First-principles data

Calculations on the sublimation 1/2 La2(OtBu)2(C5H5)4(s) → LaC14H19O(g) (molecular crystal, P21/c symmetry, primitive-cell Z = 2, hypothetical structure with the Er analogue as template) with PBE0-D4//rev-vdW-DF2 (remark: the same calculation in rev-vdW-DF2 missed its lab check on differences between like compounds) yield a static sublimation energy (no vibrations) of 173.7 kJ/mol and a sublimation enthalpy at 298 K of 166.1 kJ/mol.